Computed values

harmonic transition-state theory on RPBE//rev-vdW-DF2 predicts that the reaction Ru(CH3NC(CH3)NCH2)* → Ru* + CH3NC(CH3)NCH2* on Ru(0001) has a decadic logarithm of the forward rate coefficient in s⁻¹ at 200 °C of 3.5, a decadic logarithm of the forward rate coefficient in s⁻¹ at 300 °C of 5.1, a decadic logarithm of the forward rate coefficient in s⁻¹ at 400 °C of 6.2 and a log10(k_rev/s⁻¹) at 300 °C, per site at unit coverages of 5.1.
harmonic transition-state theory on r²SCAN+rVV10//rev-vdW-DF2 gives the surface reaction CH3C(CH2)(CH3)NH2(ads) + O(ads) → CH3C(CH)(CH3)NH2(ads) + OH(ads) on Mo(110) (remark: the same calculation in rev-vdW-DF2 missed its lab check on barriers) a log10 of the forward rate constant in s⁻¹ at 200 °C, per site at unit coverages of -0.5, a log10 of the forward rate constant in s⁻¹ at 300 °C, per site at unit coverages of 1.9, a log10 of the forward rate constant in s⁻¹ at 400 °C, per site at unit coverages of 3.6 and a log10(k_rev/s⁻¹) at 300 °C, per site at unit coverages of 5.6.